CaRhCoP2 (space group I-4m2, tetragonal), (100) biaxial strain, ε = -0.75%
functional: PBEsol
volume: 14.3 Å³/atom

Fe6AlGe (space group P-6m2, hexagonal), FM state
functional: r2SCAN
volume: 12.4 Å³/atom